Relaxed structures from a DFT study of NO adsorbed on Ru(0001) precovered with 1.9 chd per nm²

They can include metastable forms and reference structures, such as a clean host or a free molecule. Learned potentials proposed many of the starting structures, and made any amorphous part.

A slab (C18H24NORu100), relaxed in rev-vdW-DF2 with the first 50 atoms held:
144
Lattice="13.5531 0 0 -6.7765 11.7373 0 0 0 25" pbc="T T F"
Ru 0 1.565 6
Ru 2.711 1.565 6
Ru 5.421 1.565 6
Ru 8.132 1.565 6
Ru 10.842 1.565 6
Ru -1.355 3.912 6
Ru 1.355 3.912 6
Ru 4.066 3.912 6
Ru 6.777 3.912 6
Ru 9.487 3.912 6
Ru -2.711 6.26 6
Ru 0 6.26 6
Ru 2.711 6.26 6
Ru 5.421 6.26 6
Ru 8.132 6.26 6
Ru -4.066 8.607 6
Ru -1.355 8.607 6
Ru 1.355 8.607 6
Ru 4.066 8.607 6
Ru 6.776 8.607 6
Ru -5.421 10.955 6
Ru -2.711 10.955 6
Ru 0 10.955 6
Ru 2.711 10.955 6
Ru 5.421 10.955 6
Ru 1.355 0.782 8.138
Ru 4.066 0.782 8.138
Ru 6.777 0.782 8.138
Ru 9.487 0.782 8.138
Ru 12.198 0.782 8.138
Ru 0 3.13 8.138
Ru 2.711 3.13 8.138
Ru 5.421 3.13 8.138
Ru 8.132 3.13 8.138
Ru 10.843 3.13 8.138
Ru -1.355 5.477 8.138
Ru 1.355 5.477 8.138
Ru 4.066 5.477 8.138
Ru 6.777 5.477 8.138
Ru 9.487 5.477 8.138
Ru -2.711 7.825 8.138
Ru 0 7.825 8.138
Ru 2.711 7.825 8.138
Ru 5.421 7.825 8.138
Ru 8.132 7.825 8.138
Ru -4.066 10.172 8.138
Ru -1.355 10.172 8.138
Ru 1.355 10.172 8.138
Ru 4.066 10.172 8.138
Ru 6.777 10.172 8.138
Ru 1.367 8.614 10.244
Ru 0.004 1.56 10.265
Ru 2.705 1.559 10.268
Ru 5.423 1.576 10.254
Ru 8.133 1.572 10.279
Ru 10.838 1.574 10.27
Ru -1.351 3.912 10.267
Ru 1.36 3.916 10.255
Ru 4.07 3.909 10.273
Ru 6.776 3.91 10.255
Ru 9.49 3.904 10.264
Ru -2.724 6.261 10.28
Ru 0.014 6.275 10.279
Ru 2.706 6.274 10.268
Ru 5.414 6.266 10.285
Ru 8.148 6.252 10.28
Ru -4.074 8.611 10.253
Ru -1.348 8.614 10.279
Ru 4.07 8.616 10.272
Ru 6.78 8.605 10.26
Ru 5.427 10.947 10.287
Ru -5.43 10.951 10.296
Ru -2.716 10.957 10.276
Ru -0.002 10.951 10.278
Ru 2.711 10.951 10.301
Ru 1.396 0.764 12.326
Ru 4.095 0.755 12.322
Ru 6.769 0.752 12.326
Ru 9.447 0.765 12.319
Ru 12.201 0.819 12.331
Ru 5.431 3.104 12.311
Ru 10.866 3.145 12.34
Ru -1.337 5.545 12.303
Ru 4.057 5.506 12.33
Ru 6.756 5.483 12.32
Ru -2.687 7.85 12.328
Ru 5.427 7.825 12.34
Ru 8.18 7.831 12.312
Ru -4.041 10.17 12.336
Ru -1.405 10.202 12.339
Ru 2.749 3.118 12.389
Ru 0.017 3.164 12.352
Ru 1.325 5.457 12.37
Ru 9.528 5.492 12.447
Ru -0.05 7.822 12.407
Ru 2.727 7.805 12.397
Ru 1.324 10.23 12.409
Ru 8.102 3.105 12.465
Ru 6.805 10.155 12.45
Ru 4.079 10.253 12.463
N 1.337 8.623 13.643
H 12.275 1.066 14.229
H 6.521 5.599 14.227
C 9.897 4.175 14.344
C 1.676 2.713 14.444
C 0.494 3.56 14.428
H 3.837 5.279 14.392
C 5.764 9.185 14.369
C 8.849 3.164 14.509
H 10.945 3.834 14.498
C 0.795 5.023 14.455
H 5.953 8.096 14.505
C 4.391 9.632 14.534
H 1.543 1.638 14.64
C 3.005 3.237 14.565
C 7.479 3.569 14.577
C 9.601 5.565 14.617
C 6.85 10.101 14.634
C 4.099 11.03 14.577
H -0.107 5.612 14.709
H 3.766 2.501 14.847
H 9.142 2.172 14.867
H 6.776 2.81 14.935
H -3.1 6.187 14.913
O 1.36 8.635 14.89
H 3.639 8.911 14.864
H 7.804 9.643 14.919
H 3.092 11.283 14.925
C 11.97 0.263 14.989
H -0.361 3.191 15.018
C 7.14 4.994 14.98
C 3.224 4.638 15.103
C 1.927 5.375 15.423
C 8.343 5.832 15.416
H 8.091 6.906 15.379
H 2.089 6.462 15.457
C 6.461 11.298 15.477
H 0.517 0.273 15.556
H 11.57 0.923 15.782
H 6.396 4.955 15.798
H 3.872 4.588 15.999
H 1.6 5.068 16.439
H 8.561 5.598 16.478
H 6.267 10.933 16.508

A slab (C18H24NORu100), relaxed in rev-vdW-DF2 with the first 50 atoms held:
144
Lattice="13.5531 0 0 -6.7765 11.7373 0 0 0 25" pbc="T T F"
Ru 0 1.565 6
Ru 2.711 1.565 6
Ru 5.421 1.565 6
Ru 8.132 1.565 6
Ru 10.842 1.565 6
Ru -1.355 3.912 6
Ru 1.355 3.912 6
Ru 4.066 3.912 6
Ru 6.777 3.912 6
Ru 9.487 3.912 6
Ru -2.711 6.26 6
Ru 0 6.26 6
Ru 2.711 6.26 6
Ru 5.421 6.26 6
Ru 8.132 6.26 6
Ru -4.066 8.607 6
Ru -1.355 8.607 6
Ru 1.355 8.607 6
Ru 4.066 8.607 6
Ru 6.776 8.607 6
Ru -5.421 10.955 6
Ru -2.711 10.955 6
Ru 0 10.955 6
Ru 2.711 10.955 6
Ru 5.421 10.955 6
Ru 1.355 0.782 8.138
Ru 4.066 0.782 8.138
Ru 6.777 0.782 8.138
Ru 9.487 0.782 8.138
Ru 12.198 0.782 8.138
Ru 0 3.13 8.138
Ru 2.711 3.13 8.138
Ru 5.421 3.13 8.138
Ru 8.132 3.13 8.138
Ru 10.843 3.13 8.138
Ru -1.355 5.477 8.138
Ru 1.355 5.477 8.138
Ru 4.066 5.477 8.138
Ru 6.777 5.477 8.138
Ru 9.487 5.477 8.138
Ru -2.711 7.825 8.138
Ru 0 7.825 8.138
Ru 2.711 7.825 8.138
Ru 5.421 7.825 8.138
Ru 8.132 7.825 8.138
Ru -4.066 10.172 8.138
Ru -1.355 10.172 8.138
Ru 1.355 10.172 8.138
Ru 4.066 10.172 8.138
Ru 6.777 10.172 8.138
Ru 2.705 6.258 10.24
Ru 8.143 6.262 10.249
Ru 2.711 1.548 10.264
Ru -0.01 1.559 10.251
Ru 5.425 1.566 10.272
Ru 8.127 1.573 10.261
Ru 10.828 1.553 10.292
Ru -1.35 3.919 10.281
Ru 1.382 3.907 10.285
Ru 4.058 3.915 10.295
Ru 6.787 3.912 10.265
Ru 9.487 3.921 10.253
Ru -2.707 6.266 10.263
Ru 0.003 6.255 10.267
Ru 5.416 6.262 10.278
Ru -4.064 8.614 10.276
Ru -1.361 8.598 10.279
Ru 1.35 8.592 10.302
Ru 4.063 8.596 10.284
Ru 6.777 8.612 10.269
Ru -5.424 10.964 10.284
Ru -2.721 10.961 10.268
Ru 0.005 10.958 10.277
Ru 2.708 10.96 10.275
Ru 5.423 10.965 10.257
Ru 4.125 0.795 12.345
Ru 6.771 0.762 12.344
Ru 12.2 0.751 12.321
Ru -0.001 3.149 12.315
Ru 5.447 3.191 12.307
Ru 10.851 3.154 12.317
Ru -1.324 5.476 12.34
Ru 6.767 5.505 12.32
Ru 9.466 5.497 12.308
Ru 8.095 7.813 12.32
Ru 5.472 7.852 12.339
Ru -4.111 10.146 12.311
Ru 1.389 10.124 12.32
Ru 4.075 10.144 12.327
Ru 6.752 10.143 12.325
Ru -1.338 10.199 12.319
Ru 9.479 0.74 12.436
Ru 2.75 3.091 12.441
Ru 1.367 5.452 12.389
Ru 4.143 5.457 12.41
Ru -0.024 7.838 12.433
Ru 2.731 7.881 12.412
Ru 1.31 0.748 12.475
Ru 8.133 3.191 12.477
Ru -2.75 7.883 12.469
N 2.754 6.268 13.637
H 11.046 3.247 14.231
H -1.509 10.502 14.222
C 8.107 1.11 14.327
C 3.107 1.682 14.327
H -0.18 3.172 14.266
H 4.161 1.319 14.438
C -1.139 6.87 14.382
H 7.275 0.383 14.472
C 2.051 0.688 14.507
C 7.773 2.523 14.511
H -0.927 5.784 14.511
C -2.518 7.294 14.538
C 9.448 0.647 14.61
C 0.689 1.12 14.596
C 2.847 3.066 14.629
C 8.821 3.493 14.588
C -0.06 7.797 14.617
C -2.816 8.695 14.569
H -3.264 6.556 14.848
H -4.442 11.42 14.832
H -0.026 0.365 14.939
H 6.768 2.772 14.864
H 3.712 3.685 14.893
O 2.769 6.278 14.886
H 0.892 7.348 14.917
H -3.831 8.953 14.891
H 2.762 11.332 14.901
C 0.39 2.544 15.03
C 10.216 3.049 14.994
H 8.525 4.482 14.952
C -1.735 9.677 14.986
H 11.349 1.246 15.426
C 10.302 1.586 15.433
C -0.425 9.026 15.421
H 0.397 9.761 15.39
C 1.619 3.336 15.468
H 1.403 4.414 15.487
H -0.351 2.52 15.85
H 10.572 3.71 15.808
H -2.133 10.314 15.8
H 9.957 1.523 16.486
H 1.862 3.047 16.512
H -0.527 8.713 16.481

A slab (C18H24NORu100), relaxed in rev-vdW-DF2 with the first 50 atoms held:
144
Lattice="13.5531 0 0 -6.7765 11.7373 0 0 0 25" pbc="T T F"
Ru 0 1.565 6
Ru 2.711 1.565 6
Ru 5.421 1.565 6
Ru 8.132 1.565 6
Ru 10.842 1.565 6
Ru -1.355 3.912 6
Ru 1.355 3.912 6
Ru 4.066 3.912 6
Ru 6.777 3.912 6
Ru 9.487 3.912 6
Ru -2.711 6.26 6
Ru 0 6.26 6
Ru 2.711 6.26 6
Ru 5.421 6.26 6
Ru 8.132 6.26 6
Ru -4.066 8.607 6
Ru -1.355 8.607 6
Ru 1.355 8.607 6
Ru 4.066 8.607 6
Ru 6.776 8.607 6
Ru -5.421 10.955 6
Ru -2.711 10.955 6
Ru 0 10.955 6
Ru 2.711 10.955 6
Ru 5.421 10.955 6
Ru 1.355 0.782 8.138
Ru 4.066 0.782 8.138
Ru 6.777 0.782 8.138
Ru 9.487 0.782 8.138
Ru 12.198 0.782 8.138
Ru 0 3.13 8.138
Ru 2.711 3.13 8.138
Ru 5.421 3.13 8.138
Ru 8.132 3.13 8.138
Ru 10.843 3.13 8.138
Ru -1.355 5.477 8.138
Ru 1.355 5.477 8.138
Ru 4.066 5.477 8.138
Ru 6.777 5.477 8.138
Ru 9.487 5.477 8.138
Ru -2.711 7.825 8.138
Ru 0 7.825 8.138
Ru 2.711 7.825 8.138
Ru 5.421 7.825 8.138
Ru 8.132 7.825 8.138
Ru -4.066 10.172 8.138
Ru -1.355 10.172 8.138
Ru 1.355 10.172 8.138
Ru 4.066 10.172 8.138
Ru 6.777 10.172 8.138
Ru -0.005 1.564 10.268
Ru 2.71 1.565 10.267
Ru 5.418 1.575 10.256
Ru 8.127 1.568 10.266
Ru 10.839 1.576 10.274
Ru -1.346 3.908 10.26
Ru 1.355 3.908 10.262
Ru 4.066 3.907 10.275
Ru 6.774 3.906 10.267
Ru 9.484 3.913 10.264
Ru -2.712 6.263 10.268
Ru 0.01 6.27 10.289
Ru 2.702 6.265 10.272
Ru 5.421 6.267 10.299
Ru 8.136 6.255 10.282
Ru -4.064 8.608 10.255
Ru -1.353 8.612 10.282
Ru 1.36 8.605 10.253
Ru 4.054 8.602 10.267
Ru 6.768 8.611 10.272
Ru -0.001 10.945 10.277
Ru 2.709 10.941 10.308
Ru 5.418 10.948 10.263
Ru -5.421 10.959 10.271
Ru -2.711 10.958 10.277
Ru 1.38 0.758 12.319
Ru 4.095 0.755 12.326
Ru 6.76 0.763 12.324
Ru 9.442 0.756 12.318
Ru 12.212 0.777 12.339
Ru 5.442 3.1 12.323
Ru -1.361 5.532 12.312
Ru 4.067 5.481 12.341
Ru 6.775 5.462 12.334
Ru 8.153 7.837 12.307
Ru -2.692 7.857 12.328
Ru -4.038 10.185 12.324
Ru -1.405 10.196 12.342
Ru 2.751 3.108 12.391
Ru 8.14 3.069 12.375
Ru 10.813 3.122 12.365
Ru 0.01 3.157 12.375
Ru 1.321 5.449 12.372
Ru 9.481 5.505 12.398
Ru -0.066 7.812 12.414
Ru 2.711 7.795 12.407
Ru 5.422 7.856 12.399
Ru 1.329 10.233 12.412
Ru 4.093 10.202 12.39
Ru 6.824 10.152 12.356
N 1.317 8.62 13.645
H 12.186 0.533 14.334
C 8.784 2.785 14.449
C 10.202 3.251 14.447
C 0.504 3.612 14.448
H 3.903 5.214 14.356
H 7.058 5.311 14.363
C 1.65 2.721 14.475
C 10.366 4.69 14.485
C 0.859 5.062 14.477
C 5.862 8.531 14.471
C 4.507 9.007 14.532
C 6.905 9.592 14.458
C 3 3.197 14.569
C 9.251 5.59 14.576
C 4.185 10.414 14.56
H 1.471 1.655 14.684
H 8.72 1.71 14.702
H -2.191 5.09 14.721
H -0.008 5.692 14.741
H 7.904 9.187 14.702
H 3.721 8.305 14.825
H 3.737 2.438 14.853
H 9.513 6.608 14.886
O 1.325 8.629 14.89
H 3.164 10.615 14.904
H 10.951 2.662 14.997
H -0.382 3.268 15.004
H 6.074 7.573 14.965
C 3.28 4.595 15.086
C 7.911 5.091 15.086
C 5.224 11.405 15.059
H 6.864 3.21 15.394
C 7.896 3.595 15.4
C 2.016 5.372 15.428
C 6.565 10.754 15.393
H -6.179 11.5 15.396
H 2.209 6.453 15.466
H 11.6 0.205 15.939
H 3.958 4.535 15.958
H 7.618 5.678 15.977
H 8.29 3.458 16.43
H 1.695 5.071 16.448
H 6.497 10.351 16.426

A slab (C18H24NORu100), relaxed in rev-vdW-DF2 with the first 50 atoms held:
144
Lattice="13.5531 0 0 -6.7765 11.7373 0 0 0 25" pbc="T T F"
Ru 0 1.565 6
Ru 2.711 1.565 6
Ru 5.421 1.565 6
Ru 8.132 1.565 6
Ru 10.842 1.565 6
Ru -1.355 3.912 6
Ru 1.355 3.912 6
Ru 4.066 3.912 6
Ru 6.777 3.912 6
Ru 9.487 3.912 6
Ru -2.711 6.26 6
Ru 0 6.26 6
Ru 2.711 6.26 6
Ru 5.421 6.26 6
Ru 8.132 6.26 6
Ru -4.066 8.607 6
Ru -1.355 8.607 6
Ru 1.355 8.607 6
Ru 4.066 8.607 6
Ru 6.776 8.607 6
Ru -5.421 10.955 6
Ru -2.711 10.955 6
Ru 0 10.955 6
Ru 2.711 10.955 6
Ru 5.421 10.955 6
Ru 1.355 0.782 8.138
Ru 4.066 0.782 8.138
Ru 6.777 0.782 8.138
Ru 9.487 0.782 8.138
Ru 12.198 0.782 8.138
Ru 0 3.13 8.138
Ru 2.711 3.13 8.138
Ru 5.421 3.13 8.138
Ru 8.132 3.13 8.138
Ru 10.843 3.13 8.138
Ru -1.355 5.477 8.138
Ru 1.355 5.477 8.138
Ru 4.066 5.477 8.138
Ru 6.777 5.477 8.138
Ru 9.487 5.477 8.138
Ru -2.711 7.825 8.138
Ru 0 7.825 8.138
Ru 2.711 7.825 8.138
Ru 5.421 7.825 8.138
Ru 8.132 7.825 8.138
Ru -4.066 10.172 8.138
Ru -1.355 10.172 8.138
Ru 1.355 10.172 8.138
Ru 4.066 10.172 8.138
Ru 6.777 10.172 8.138
Ru 2.712 1.57 10.25
Ru 9.483 3.913 10.248
Ru -0.007 10.95 10.25
Ru 0.011 1.561 10.266
Ru 5.423 1.57 10.286
Ru 8.154 1.553 10.281
Ru 10.835 1.561 10.28
Ru -1.348 3.926 10.284
Ru 1.361 3.925 10.251
Ru 4.074 3.919 10.259
Ru 6.774 3.907 10.26
Ru 5.423 6.246 10.28
Ru -2.701 6.258 10.291
Ru -0.002 6.265 10.261
Ru 2.706 6.263 10.284
Ru 8.122 6.253 10.28
Ru -4.073 8.617 10.28
Ru -1.35 8.609 10.264
Ru 1.349 8.61 10.295
Ru 4.062 8.618 10.264
Ru 6.781 8.609 10.279
Ru -2.727 10.95 10.286
Ru 2.713 10.945 10.26
Ru -5.428 10.964 10.258
Ru 5.423 10.956 10.273
Ru 4.07 0.808 12.319
Ru 6.771 0.788 12.316
Ru 12.226 0.842 12.303
Ru -0.006 3.109 12.316
Ru 5.44 3.139 12.335
Ru 8.183 3.129 12.309
Ru 2.688 3.156 12.304
Ru 10.865 3.158 12.328
Ru 9.518 5.467 12.331
Ru -2.747 7.828 12.327
Ru 2.724 7.834 12.304
Ru 5.434 7.85 12.322
Ru 8.164 7.773 12.316
Ru -1.351 10.137 12.317
Ru 4.113 10.184 12.344
Ru 6.774 10.156 12.34
Ru 9.537 0.793 12.439
Ru -1.403 5.447 12.44
Ru 1.367 5.443 12.4
Ru 6.801 5.459 12.437
Ru -0.021 7.851 12.407
Ru -4.073 10.135 12.439
Ru 1.359 0.848 12.485
Ru 4.031 5.531 12.473
Ru 1.312 10.146 12.477
N 0.019 6.266 13.663
H 4.273 0.908 14.234
H 6.603 0.932 14.236
H 5.368 8.118 14.23
C -5.432 10.492 14.332
C 3.129 11.172 14.328
C 5.723 4.479 14.376
C 1.005 0.165 14.517
H 5.923 3.395 14.52
C 4.344 4.915 14.536
H 7.293 9.762 14.479
C 2.071 10.18 14.514
H 4.177 10.808 14.455
C 9.65 0.829 14.611
C 2.048 1.141 14.594
C 6.81 5.403 14.612
C 4.046 6.315 14.583
C -4.087 10.036 14.611
C 0.712 10.613 14.595
H 0 0.409 14.872
H 10.522 1.43 14.894
H 3.599 4.181 14.857
H 7.763 4.946 14.903
O 0.08 6.299 14.904
H 3.038 6.569 14.93
H -3.988 8.983 14.902
H 2.349 9.183 14.87
C 7.186 0.309 14.999
C 3.446 0.704 14.998
H 1.749 2.129 14.959
C 5.137 7.29 14.989
H -0.001 9.867 14.961
C 8.411 1.12 15.428
H 8.18 2.199 15.398
C 6.451 6.633 15.418
H 7.273 7.368 15.38
H -2.186 10.643 15.425
C -3.235 10.978 15.434
H 6.445 0.293 15.82
H 3.797 1.365 15.814
H 4.749 7.925 15.808
H 8.635 0.875 16.487
H 6.351 6.325 16.48
H -3.577 10.911 16.488
